{"compound": "adsorbed cyclo[CH2CHCHCHCHCH] on C54-phase TiSi2(111) (Si termination)", "method": "RPBE//rev-vdW-DF2", "remark": "the same calculation in rev-vdW-DF2 missed its lab check", "reaction energy of formation from gaseous CH4 and gaseous H2 [eV]": 7.88}
{"compound": "CHC* on O-precovered Ru(0001), 3.9 O nm⁻²", "system": "1.02 nm² cell", "method": "r2SCAN+rVV10//rev-vdW-DF2", "remark": "the same calculation in rev-vdW-DF2 missed its lab check on clean surfaces", "reaction energy of formation from gaseous CH4 and gaseous H2 [eV]": 2.73, "ΔΔE_ads vs. clean surface (positive = weaker binding) [eV]": 0.74}
{"compound": "adsorbed SiF on Ni–Si-terminated NiSi(010) (lattice constants ordered b < a < c)", "method": "rev-vdW-DF2", "remark": "this method missed its lab check", "formation energy referenced to gas-phase HF, SiH4 and H2 [eV]": -2.10}
{"compound": "Al(CH3CH(CH2)CH3)Cp adsorbed on Al/Rh-terminated RhAl(110)", "method": "RPBE//rev-vdW-DF2", "remark": "the same calculation in rev-vdW-DF2 missed its lab check", "formation energy w.r.t. Al(s) + CH4(g) + H2(g) [eV]": 8.72}
{"compound": "oxygen vacancy (V_O) in the vicinity of the Al2O3/Al0.25Ga0.75N(0001) interface", "system": "1.1 Å into the amorphous Al2O3 from interface 1, the Ga face, (0001), of Al0.25Ga0.75N against Al2O3, at a site bonded to 2 Al + 1 Ga, Fermi level at the VBM of Al0.25Ga0.75N, against O2 molecules", "method": "HSE06", "remark": "one site in one model; not checked against measurements", "formation energy, charge state +1 [eV]": 2.93, "formation energy, charge state 0 [eV]": 5.52}
{"compound": "CNH adsorbed on Si-terminated CoSi2(111)", "method": "RPBE//rev-vdW-DF2", "remark": "the same calculation in rev-vdW-DF2 missed its lab check", "formation energy referenced to gas-phase CH4, NH3 and H2 [eV]": 2.58}
{"compound": "atomic B adsorbed on Rh(211)", "method": "RPBE//rev-vdW-DF2", "remark": "the same calculation in rev-vdW-DF2 missed its lab check", "reaction energy of formation from gaseous BH3 and gaseous H2 [eV]": -1.82}
{"compound": "SiH2OC(CF3)(CHC(CF3)(O)) surface species on Ir(111)", "method": "r2SCAN+rVV10//rev-vdW-DF2", "remark": "the same calculation in rev-vdW-DF2 missed its lab check; a pose with a barely broken bond is lower; some starts fell apart, so it may be short-lived", "formation energy with respect to gaseous H2O, CH4, SiH4, HF and H2 [eV]": 6.74}
{"compound": "SiH2Cl on a tetragonal MoSi2(110) surface terminated by both Mo and Si atoms", "method": "optB88-vdW//rev-vdW-DF2", "remark": "the same calculation in rev-vdW-DF2 missed its lab check", "formation energy referenced to gas-phase SiH4, HCl and H2 [eV]": -1.94}
{"compound": "interstitial F in amorphous InGaZnO4 (cooled at 3 K/ps)", "system": "at a site where it rests at charge -1 as a fluoride ion, with F bonded to Zn at 1.97 Å, Zn at 2.06 Å, Fermi level at the conduction band minimum, against ½F2", "method": "HSE06 (relaxed in HSE06)", "remark": "a learned potential made the glass; not checked against measurements; one site in one model", "formation energy of the defect in the -1 charge state [eV]": -3.14}
{"compound": "Al(CH3CH(CH2)CH3)Cp adsorbed on Al/Sc-terminated Al3Sc(111)", "method": "rev-vdW-DF2", "remark": "this method missed its lab check", "formation energy w.r.t. Al(s) + CH4(g) + H2(g) [eV]": 7.11}
{"compound": "O-site N in amorphous In-Ga mixed oxide ([In]:[Ga] = 2:1)", "system": "at an O site originally bonded to Ga at 1.81 Å, In at 2.14 Å, In at 2.28 Å, Fermi level at the conduction band minimum, against ½N2 and ½O2", "method": "r2SCAN", "remark": "a learned potential made the glass; not checked against measurements, and a related check on crystals missed; a single hole may be bound too weakly; one site in one model", "formation energy of the defect in the 0 charge state [eV]": 4.38}
{"compound": "an O vacancy near the interface of amorphous HfO2 on amorphous Al2O3", "system": "1.9 Å into the amorphous Al2O3 from interface 2, at a site bonded to 3 Al + 1 Hf, Fermi level at the VBM of amorphous HfO2, against O2 molecules", "method": "HSE06", "remark": "one site in one model; a nearby site is lower; a lower state of another sort isn't counted; not converged with the cell's size; a lower structure may be missing; not checked against measurements", "formation energy, charge state +2 [eV]": -1.45}
{"compound": "NH2NH on (CH3)3CN-precovered Mo(110) (1.7 (CH3)3CN/nm²)", "system": "1.75 nm² cell", "method": "r2SCAN+rVV10//rev-vdW-DF2", "remark": "the same calculation in rev-vdW-DF2 missed its lab check on clean surfaces", "reaction energy of formation from gaseous NH3 and gaseous H2 [eV]": -0.28}
{"compound": "CH3NH adsorbed on Si-terminated PtSi(011) (axes b < a < c)", "method": "rev-vdW-DF2", "remark": "this method missed its lab check", "formation energy referenced to gas-phase CH4, NH3 and H2 [eV]": -0.32}
{"compound": "self-trapped holes (a peroxide at charge +2) in amorphous In-Ga-Zn oxide (In:Ga:Zn = 1:1:4)", "system": "on atoms within a few Å of an O site at the top of the valence band, originally bonded to Zn at 1.87 Å, Zn at 1.94 Å, Zn at 1.96 Å, Fermi level at the conduction band minimum, against the perfect film", "method": "HISS", "remark": "a learned potential made the glass; not checked against measurements, and a related check on crystals missed; one site in one model", "formation energy of the defect in the +2 charge state [eV]": 3.39}
{"compound": "Al(N(CH3)2)I adsorbed on Al-terminated θ-CuAl2(001)", "method": "rev-vdW-DF2", "remark": "this method missed its lab check", "reaction energy of formation from solid aluminum and the gases CH4, NH3, HI and H2 [eV]": -1.17}
{"compound": "hole-induced peroxide defect (self-trapped holes, net charge +2) in amorphous In-Ga-Zn oxide of atomic ratio In:Ga:Zn = 5:1:6", "system": "on atoms within a few Å of an O site at the top of the valence band, originally bonded to Ga at 1.90 Å, Zn at 1.95 Å, Zn at 2.07 Å, In at 2.33 Å, Fermi level at the conduction band minimum, against the perfect film", "method": "HSE06", "remark": "a learned potential made the glass; not checked against measurements, and a related check on crystals missed; one site in one model", "formation energy of the defect in the +2 charge state [eV]": 2.78}
{"compound": "hydrogen interstitial near the interface between orthorhombic Hf0.5Zr0.5O2(100) and amorphous SiO2", "system": "4.1 Å into the orthorhombic Hf0.5Zr0.5O2 from interface 2, bonded to 1 O at charge +1, bonded to 1 Hf + 2 Zr at charge -1, Fermi level at the VBM of orthorhombic Hf0.5Zr0.5O2, against H2 molecules", "method": "r2SCAN", "remark": "one site in one model; not checked against measurements", "formation energy, charge state -1 [eV]": 4.31}
{"compound": "a C vacancy near the interface of SiO2 on 4H-SiC(11-20)", "system": "0.8 Å into the 4H-SiC from interface 2, at a site bonded to 1 O + 3 Si, Fermi level at the VBM of 4H-SiC, against graphite", "method": "r2SCAN", "remark": "one site in one model; the defect moves or rebonds away from this site; not checked against measurements", "formation energy, charge state +2 [eV]": -3.54, "formation energy, charge state +1 [eV]": -1.71}
{"compound": "CH3NHCH adsorption on Si-terminated MnP-type RhSi(011), axes ordered b < a < c", "method": "optB88-vdW//rev-vdW-DF2", "remark": "the same calculation in rev-vdW-DF2 missed its lab check", "formation energy referenced to gas-phase CH4, NH3 and H2 [eV]": 1.72}
{"compound": "interstitial O in amorphous Ga-Zn oxide (Ga:Zn = 1:5)", "system": "at a site where it rests at charge 0 as a peroxide ion, with O bonded to Zn at 1.94 Å, Zn at 2.00 Å, and O bonded to Zn at 1.96 Å, Zn at 1.97 Å, Fermi level at the conduction band minimum, against ½O2", "method": "HISS", "remark": "a learned potential made the glass; not checked against measurements, and a related check on crystals missed; a single hole may be bound too weakly; one site in one model", "formation energy of the defect in the -1 charge state [eV]": -0.52}
{"compound": "molecule of N2 occupying an interstice in an amorphous oxide of In and Ga in the atomic ratio 1:2", "system": "at a site beside a void where it rests at charge 0 as an N2 molecule, with N bonded to no metal, and N bonded to no metal, Fermi level at the conduction band minimum, against N2 gas", "method": "HSE06 (relaxed in HSE06)", "remark": "a learned potential made the glass; not checked against measurements; without dispersion; one site in one model", "formation energy of the defect in the 0 charge state [eV]": 2.46}
{"compound": "adsorbed SiBr on Si-terminated Mo3Si(110)", "method": "RPBE//rev-vdW-DF2", "remark": "the same calculation in rev-vdW-DF2 missed its lab check", "formation energy referenced to gas-phase SiH4, HBr and H2 [eV]": -1.15}